Computed values

At the r²SCAN+rVV10 level, non-polar orthorhombic (Pbcn) Hf0.5Zr0.5O2 with Sr on 6.25% of the cation sites and Nb on 12.5% of the cation sites (stress-free, one quasi-random Hf13Zr13Nb4Sr2O64 cell) shows a volume per cation site of 35.94 Å³.
At the r²SCAN+rVV10 level, polar orthorhombic (Pca21) ZrO2 ((101) film at +3% biaxial strain, lowest unconstrained path found for polarization reversal in 32 formula units) shows a volume per cation site (at the transition state) of 34.96 Å³ and a theoretical band gap (at the transition state) of 4.36 eV.
At the r²SCAN+rVV10 level, zinc blende AlN with Sr on 8.33% of the cation sites and Si on 8.33% of the cation sites (stress-free, one quasi-random Al40Sr4Si4N48 cell) shows a volume per cation site of 21.88 Å³.
According to r²SCAN+rVV10, yttrium and vanadium co-doped tetragonal-phase Hf0.5Zr0.5O2 (P42/nmc), at 9.38% and 9.38% of cation sites, respectively (fully relaxed, single Hf13Zr13Y3V3O64 SQS) has a volume per cation site of 33.64 Å³.
At the r²SCAN+rVV10 level, vacancy-compensated Hf-doped rocksalt ZnO (Hf on 4.17% and vacancies on 4.17% of all cation sites) (fully relaxed, single Zn44Hf2O48 SQS) shows a volume per cation site of 19.36 Å³.
According to r²SCAN+rVV10, non-polar orthorhombic (Pbcn) HfO2 with uncompensated vacancies on 3.12% of the O sites (clamped to the polar phase's (001) plane at -2% biaxial strain, in its own lowest orientation, Hf32O62 cell) has a volume per cation site of 35.84 Å³ and a mean in-plane stress (positive if tensile) of -2.3 GPa.
At the r²SCAN+rVV10 level, polar Pca2₁ HfO2 containing Gd on 12.5% of cation sites together with compensating O-site vacancies on 3.12% of O sites ((001)-oriented film at +2% biaxial strain, single Hf28Gd4O62 special quasirandom structure, lowest unconstrained polarization-switching path found for 32 formula units) (remark: 4f levels left out) shows a volume per cation site (at the transition state) of 35.05 Å³ and a theoretical band gap (at the transition state) of 4.26 eV.
According to r²SCAN+rVV10, wurtzite ZnO co-doped with Li (16.7% of cation sites) and In (16.7% of cation sites) (stress-free, single Zn32Li8In8O48 special quasirandom structure, lowest-barrier path found without constraints for polarization reversal in 48 formula units) has a volume per cation site (at the transition state) of 24.11 Å³, a c/a ratio (at the transition state) of 1.507 and a theoretical band gap (at the transition state) of 0.86 eV.
At the r²SCAN+rVV10 level, Al,Ta-codoped polar orthorhombic Hf0.5Zr0.5O2 (Pca2₁) with 6.25% Al and 6.25% Ta on the cation sites ((001)-oriented film at -2% biaxial strain, single Hf14Zr14Al2Ta2O64 special quasirandom structure, lowest unconstrained polarization-switching path found for 32 formula units) shows a volume per cation site (at the transition state) of 32.23 Å³ and a theoretical band gap (at the transition state) of 4.23 eV.
At the r²SCAN+rVV10 level, polar Pca2₁ HfO2 containing Gd on 6.25% of cation sites together with compensating O-site vacancies on 1.56% of O sites ((111)-oriented film at -2% epitaxial strain, biaxial, one Hf30Gd2O63 special quasirandom structure, uniform switching through the Pbcm phase, oxygen ions passing through the cation planes) (remark: 4f levels left out) shows a volume per cation site (at the transition state) of 32.30 Å³ and a theoretical band gap (at the transition state) of 3.75 eV.
At the r²SCAN+rVV10 level, cadmium-doped wurtzite ZnS (50% of cation sites) (zero stress, single Zn24Cd24S48 SQS, homogeneous polarization switching via the nonpolar h-BN-like phase) shows a volume per cation site (at the transition state) of 43.21 Å³, a c/a ratio (at the transition state) of 1.384 and a theoretical band gap (at the transition state) of 1.75 eV.
According to r²SCAN+rVV10, polar Pca2₁ HfO2 containing Y on 6.25% of cation sites together with compensating O-site vacancies on 1.56% of O sites ((111)-oriented film at 0% biaxial strain, single Hf30Y2O63 special quasirandom structure, lowest unconstrained polarization-switching path found for 32 formula units) has a volume per cation site (at the transition state) of 34.06 Å³ and a theoretical band gap (at the transition state) of 4.15 eV.
According to r²SCAN+rVV10, La,P-codoped polar orthorhombic HfO2 (Pca2₁) with 3.12% La and 3.12% P on the cation sites (fully relaxed, one Hf30LaPO64 SQS, uniform shift-across (SA) switching path through Pbcm, O passing through the cation planes) has a volume per cation site (at the transition state) of 33.05 Å³ and a theoretical band gap (at the transition state) of 4.59 eV.
According to r²SCAN+rVV10, polar Pca2₁ ZrO2 containing Zn on 3.12% of cation sites together with compensating O-site vacancies on 1.56% of O sites ((111)-oriented film at +2% epitaxial strain, biaxial, one Zr31ZnO63 special quasirandom structure, uniform switching through the t-phase) has a volume per cation site (at the transition state) of 34.50 Å³ and a theoretical band gap (at the transition state) of 4.22 eV.
According to r²SCAN+rVV10, polar Pca2₁ ZrO2 containing Nd on 6.25% of cation sites together with compensating O-site vacancies on 1.56% of O sites ((111)-oriented film at -2% epitaxial strain, biaxial, one Zr30Nd2O63 special quasirandom structure, uniform switching through the Pbcm phase, oxygen ions passing through the cation planes) (remark: 4f levels left out) has a volume per cation site (at the transition state) of 33.17 Å³ and a theoretical band gap (at the transition state) of 3.70 eV.
At the r²SCAN+rVV10 level, vacancy-compensated In-doped Zn0.67Mg0.33O in the layered hexagonal phase, kept flat, with 12.5% In and 6.25% vacancies per cation site (fully relaxed, single Zn23Mg16In6O48 SQS) shows a volume per cation site of 23.05 Å³ and a c/a ratio of 1.254.
According to r²SCAN+rVV10, wurtzite AlN with Ca on 16.7% of the cation sites and Hf on 16.7% of the cation sites ((0001) film at +3% biaxial strain, one quasi-random Al32Ca8Hf8N48 cell, uniform polarization reversal through the layered hexagonal structure) has a volume per cation site (at the transition state) of 22.49 Å³, a c/a ratio (at the transition state) of 1.325 and a theoretical band gap (at the transition state) of 1.17 eV.
According to r²SCAN+rVV10, Y,P-codoped polar orthorhombic HfO2 (Pca2₁) with 6.25% Y and 6.25% P on the cation sites (stress-free, single Hf28Y2P2O64 special quasirandom structure, lowest-barrier path found without constraints for polarization reversal in 32 formula units) has a volume per cation site (at the transition state) of 33.73 Å³ and a theoretical band gap (at the transition state) of 4.38 eV.
At the r²SCAN+rVV10 level, Y,W-codoped polar orthorhombic HfO2 (Pca2₁) with 6.25% Y and 3.12% W on the cation sites (stress-free, single Hf29Y2WO64 special quasirandom structure, collective polarization reversal through the nonpolar tetragonal intermediate) shows a volume per cation site (at the transition state) of 33.41 Å³ and a theoretical band gap (at the transition state) of 3.11 eV.
According to r²SCAN+rVV10, vacancy-compensated ZrO2:Al (space group Pca21, 6.25 at.% Al on a cation basis, 1.56% of O sites empty, dopants filling neighboring cation planes ⊥ c in turn) (σ = 0, Zr30Al2O63 cell, lowest unconstrained +P → −P path found for 32 f.u.) has a volume per cation site (at the transition state) of 33.78 Å³ and a theoretical band gap (at the transition state) of 4.39 eV.
At the r²SCAN+rVV10 level, Gd- and F-doped o-ZrO2 (Pca2₁), Gd on 12.5% of cation sites and F on 6.25% of anion sites (fully relaxed, one Zr28Gd4O60F4 SQS, uniform shift-across (SA) switching path through Pbcm, O passing through the cation planes) (remark: 4f levels left out) shows a volume per cation site (at the transition state) of 34.17 Å³ and a theoretical band gap (at the transition state) of 4.35 eV.
At the r²SCAN+rVV10 level, rocksalt-structured GaN with 8.33% of its cation sites taken by Zn and 8.33% by Ge (fully relaxed, single Ga40Zn4Ge4N48 SQS) shows a volume per cation site of 18.72 Å³.
At the r²SCAN+rVV10 level, Sr,Nb-codoped polar orthorhombic HfO2 (Pca2₁) with 6.25% Sr and 12.5% Nb on the cation sites (stress-free, single Hf26Nb4Sr2O64 special quasirandom structure, lowest-barrier path found without constraints for polarization reversal in 32 formula units) shows a volume per cation site (at the transition state) of 33.90 Å³ and a theoretical band gap (at the transition state) of 3.46 eV.
At the r²SCAN+rVV10 level, anion-site Se-doped (2.08%) layered hexagonal Zn0.67Mg0.33O, constrained flat (fully relaxed, single Zn32Mg16O47Se SQS) shows a volume per cation site of 22.64 Å³ and a c/a ratio of 1.273.